Calculated properties

[harmonic transition-state theory on r2SCAN+rVV10//rev-vdW-DF2] elementary step RhCl(CO)2* → RhCl(CO)* + CO* on Rh(111) at an H precoverage of 6.0 nm⁻², supercell area of 1.01 nm² (remark: the same calculation in rev-vdW-DF2 missed its lab check on clean surfaces' barriers; the saddle has no imaginary mode on a rigid slab; the saddle is mainly another motion than the bond's breaking; the slab's lower magnetic state isn't used; may be too fast, as any rise to the separated fragments isn't counted): log10 of the rate constant of the forward reaction in s⁻¹ at 200 °C = 11.1, log10 of the rate constant of the forward reaction in s⁻¹ at 300 °C = 11.4, log10 of the rate constant of the forward reaction in s⁻¹ at 400 °C = 11.6, log10(s_r) at 300 °C, with s_r the reactive sticking coefficient without blocking by the layer = 0.0
[harmonic transition-state theory on r2SCAN+rVV10//rev-vdW-DF2] dissociation step *SiH3OH → *SiH3 + *OH on the (111) facet of Mo (remark: the same calculation in rev-vdW-DF2 missed its lab check on barriers; it probably has a faster way to split; only an estimate, as no saddle converged): log10 of the rate constant of the forward reaction in s⁻¹ at 200 °C = 11.0, log10 of the rate constant of the forward reaction in s⁻¹ at 300 °C = 11.4, log10 of the rate constant of the forward reaction in s⁻¹ at 400 °C = 11.7, log10 of the backward rate constant in site⁻¹ s⁻¹ at 300 °C and unit coverages = -2.1, log10 of the reaction probability per incident gas molecule at 300 °C = 0.0